We ran r2SCAN meta-GGA on Pb<sub>2</sub>OSe in Pnma, No. 62 and found that its net magnetization is 0.00 μB per atom. We ran r2SCAN meta-GGA on Ba<sub>3</sub>AlSnF<sub>5</sub> (barium aluminum tin fluoride) in R3m, No. 160 and found that its net magnetization is 0.00 μB per atom. When the Ir-Pt compound Ir<sub>3</sub>Pt in Pm-3m, No. 221 is calculated with r2SCAN meta-GGA, the net magnetization is 0.00 μB per atom. We ran r2SCAN+rVV10 on baddeleyite-type NbON in P21/c and found that its net magnetization is 0.00 μB per atom. We ran r2SCAN meta-GGA on B2 CoGa and found that its net magnetization is 0.00 μB per atom. We ran r2SCAN meta-GGA on Sr<sub>3</sub>B<sub>2</sub>N<sub>4</sub> in Pm-3m, No. 221 and found that its net magnetization is 0.00 μB per atom. When Ca<sub>4</sub>Sb<sub>2</sub>BrCl in I-4m2, No. 119 is calculated with r2SCAN meta-GGA, the net magnetization is 0.00 μB per atom. When Ac<sub>3</sub>SbSe<sub>3</sub> in Cc, No. 9 is calculated with r2SCAN+rVV10, the net magnetization is 0.00 μB per atom. We ran r2SCAN+rVV10 on Ag<sub>2</sub>ZnTiO<sub>4</sub> (silver zinc titanium oxide) in C2/m, No. 12 and found that its net magnetization is 0.00 μB per atom. We ran r2SCAN meta-GGA on GdMnSi in P4/nmm (remark: the magnetic order is undecided) and found that its net magnetization is 2.62 μB per atom. Experimentally, GdMnSi (P4/nmm) has a saturation moment per atom of 1.7 μB (PbFCl type, 77 K, magnetisation). We ran r2SCAN+rVV10 on CsTlF<sub>2</sub> (cesium thallium fluoride) in P2<sub>1</sub>/c, No. 14 and found that its net magnetization is 0.00 μB per atom. We ran r2SCAN meta-GGA on NaMgCl3 in R-3 and found that its net magnetization is 0.00 μB per atom. We ran r2SCAN meta-GGA on BaIr2As2 in I4/mmm and found that its net magnetization is 0.00 μB per atom. We ran HSE06+D3 on Be<sub>2</sub>Al<sub>3</sub>As<sub>3</sub>I<sub>4</sub> in C222<sub>1</sub>, No. 20 and found that its net magnetization is 0.00 μB per atom. We ran r2SCAN meta-GGA on the Sm-Pd-Pb compound Sm<sub>2</sub>Pd<sub>2</sub>Pb in P4/mbm, No. 127 (remark: 4f moments left out) and found that its net magnetization is 0.00 μB per atom. We ran r2SCAN meta-GGA on YSc(PO<sub>4</sub>)<sub>2</sub> in I-4m2, No. 119 and found that its net magnetization is 0.00 μB per atom. We ran r2SCAN meta-GGA on the Co-Ir compound CoIr<sub>3</sub> in Pm-3m, No. 221 and found that its net magnetization is 0.00 μB per atom. When As<sub>4</sub>XeKrO<sub>6</sub> in F-43m, No. 216 is calculated with vdW-DF3-opt2, the net magnetization is 0.00 μB per atom. We ran r2SCAN meta-GGA on HfGaSb in I4/mmm and found that its net magnetization is 0.00 μB per atom. We ran r2SCAN+rVV10 on KNa<sub>3</sub>Th<sub>2</sub>P<sub>4</sub> (potassium sodium thorium phosphide) in P-3m1, No. 164 and found that its net magnetization is 0.00 μB per atom. When the La-Ac-Mg compound LaAcMg<sub>4</sub> in F-43m, No. 216 is calculated with r2SCAN meta-GGA, the net magnetization is 0.00 μB per atom. We ran r2SCAN+rVV10 on the Lu-Ac-Pt compound LuAcPt in P4/nmm, No. 129 and found that its net magnetization is 0.00 μB per atom. We ran r2SCAN meta-GGA on CsCu4Se3 in P4/mmm and found that its net magnetization is 0.00 μB per atom. When LuOF in F-43m, No. 216 is calculated with HSE06 hybrid DFT, the net magnetization is 0.00 μB per atom. When ε-FeSi is calculated with r2SCAN meta-GGA (remark: the magnetic order is undecided), the net magnetization is 0.00 μB per atom. In experiments on FeSi (phase not stated), the saturation moment per atom is 0.1 μB (5 K, disordered alloy, per Fe atom, magnetisation measurements). We ran DFT (PBE) on the Pd-Cu compound PdCu<sub>4</sub> in P4<sub>2</sub>/m, No. 84 and found that its net magnetization is 0.00 μB per atom. We ran r2SCAN meta-GGA on LiBiO<sub>3</sub> (lithium bismuth oxide) in R3c, No. 161 and found that its net magnetization is 0.00 μB per atom. We ran r2SCAN+rVV10 on the Y-Hf-Rh compound YHfRh<sub>2</sub> in Cmcm, No. 63 and found that its net magnetization is 0.00 μB per atom. We ran r2SCAN meta-GGA on Co4Zn3Ge3 in P-3m1 and found that its net magnetization is 0.26 μB per atom. We ran r2SCAN+rVV10 on BaPdAs (barium palladium arsenide) in P6<sub>3</sub>/mmc, No. 194 and found that its net magnetization is 0.00 μB per atom. We ran r2SCAN meta-GGA on BaAg<sub>2</sub>Cl<sub>4</sub> (barium silver chloride) in I422, No. 97 and found that its net magnetization is 0.00 μB per atom. When CdGaI<sub>3</sub> (cadmium gallium iodide) in R-3, No. 148 is calculated with r2SCAN+rVV10, the net magnetization is 0.00 μB per atom.